DFT results

formula & space group & case & functional & result \\
\hline
V$_3$P (110) & I$\bar{4}$, no. 82 & film 13.1 angstroms in thickness & DFT (r2SCAN) & electronic DOS in a window of about ±0.2 eV centered on the Fermi energy 0.836 states/eV per atom \\
Ir$_7$Rh$_3$ & C2/m, no. 12 & - & DFT (PBEsol) & electronic DOS in a window of about ±0.2 eV centered on the Fermi energy 1.004 states/eV per atom; Voigt–Reuss–Hill shear modulus 221.8 GPa; aggregate Young's modulus Y (VRH) 552.6 GPa; polycrystalline Poisson's ratio ν (Hill average) 0.245; speed of sound (longitudinal, polycrystalline) 5.763 km s⁻¹; transverse elastic wave velocity in the polycrystal 3.347 km s⁻¹ \\
Zr$_5$NbC$_5$ (100) & C2/m, no. 12 & film 14.7 angstroms in thickness & r²SCAN+SOC & electronic DOS in a window of about ±0.2 eV centered on the Fermi energy 0.373 states/eV per atom \\
Ti$_4$Nb$_3$ (110) & I4/mmm, no. 139 & film 11.5 angstroms in thickness & HISS & electronic DOS in a window of about ±0.2 eV centered on the Fermi energy 1.090 states/eV per atom \\